formula  case  method  remark  energy relative to F on the surface [eV]
subsurface F interstitial in RuAl(110) (Al/Ru termination)  4 F* per cell, areal density 5.3 nm⁻², weakest-binding one moved to its minimum-energy site in the first 2.15 Å under the surface, other F* staying adsorbed  rev-vdW-DF2  this method missed its lab check on pure metals  3.96
subsurface F interstitial in CoAl(110) (Al/Co termination)  3 F* per cell, areal density 4.4 nm⁻², weakest-binding one moved to its minimum-energy site in the first 2.15 Å under the surface, other F* staying adsorbed  BEEF-vdW on rescaled rev-vdW-DF2 geometries  the same calculation in rev-vdW-DF2 missed its lab check on pure metals  4.49
subsurface F interstitial in TiSi(210) (Si/Ti termination)  axes b < c < a, the most weakly bound atom of an adsorbed layer of 5.1 F atoms/nm² (5 per cell), with the others left on the surface, most stable site 2.15 to 4.3 Å deep  BEEF-vdW on rescaled rev-vdW-DF2 geometries  the same calculation in rev-vdW-DF2 missed its lab check on pure metals  2.52
F absorbed interstitially below the ferromagnetic Co(0001) surface  10.5 F/nm² adlayer (5 per cell), weakest-bound atom placed in its most stable position 2.15 to 4.3 Å beneath the surface, all others adsorbed  BEEF-vdW on rescaled rev-vdW-DF2 geometries  the same calculation in rev-vdW-DF2 missed its lab check on pure metals; metastable, as a structure with a displaced host atom lies lower; reference state: metastable, as a structure with another adatom moved lies lower  3.98
subsurface F interstitial in NiAl(110) (Al/Ni termination)  4 F* per cell, areal density 5.7 nm⁻², weakest-binding one moved to its minimum-energy site in the first 2.15 Å under the surface, other F* staying adsorbed  rev-vdW-DF2  this method missed its lab check on pure metals  1.81